Simulation summary

α-quartz SiO2(10-10) with 7.6 vicinal silanols per nm², surface O atom (bonded to H and Si, and to In of the adsorbate; donating an H bond to O; level with the adsorbate-free surface's top heavy atom) beside the adsorbed product of the step O-H* + InMe3 → O-InMe2* + CH4, coverage 0.76 × 10¹⁴ cm⁻² by r²SCAN+rVV10 (remark: the product may have lower forms) → O-H bond distance 0.99 Å, O-Si bond distance 1.64 Å, O–In(ads) bond length 2.37 Å, H···acceptor distance of the hydrogen bond donated to O 1.65 Å